Calculated properties

- thermal ALD process for Mo5Si3 with MoCl4 as the first precursor and Si2H6 as the second reactant on Si-terminated Mo5Si3(110), doses: 10 Pa for 2 s then 100 Pa for 10 s, with 5 s purges: a mean-field microkinetic model on optB88-vdW//rev-vdW-DF2 (worse than guessing on published processes) (remark: this model missed its lab check; some by-products' volatility is assumed; self-limited growth, off the film's composition) net growth per cycle (GPC) of Mo at 300 °C 1.2 atoms/nm², net growth per cycle (GPC) of Si at 300 °C 2.5 atoms/nm²